Calculated properties

We ran DFT-PBEsol on randomly placed Ge atoms on Al sites in ruthenium monoaluminide [Pm-3m, #221] (Al-site fraction 50%, overall site fraction 25.0/100) and found that its shortest Al–Al distance is 2.89 angstrom, its smallest separation between any aluminum atom and its nearest germanium neighbour is 2.92 angstrom, its smallest separation between any aluminum atom and its nearest ruthenium neighbour is 2.53 angstrom, its shortest Ge–Ge distance is 2.98 angstrom, its smallest separation between any germanium atom and its nearest ruthenium neighbour is 2.49 angstrom and its shortest Ru–Ru distance is 2.86 angstrom. We ran DFT-PBEsol on randomly placed Sc atoms on Al sites in AlSc2 [P6_3/mmc, #194] (Al-site fraction 18%, overall site fraction 5.9/100) and found that its shortest Al–Al distance is 3.55 angstrom, its smallest separation between any aluminum atom and its nearest scandium neighbour is 2.77 angstrom and its shortest Sc–Sc distance is 2.77 angstrom.